Computed values

Task: estimate the DFT-PBEsol result for Ag$_2$Cu$_3$Al$_8$ (space group Cmmm).
Answer: density of states within about 0.4 eV of the Fermi level 0.265 states/eV per atom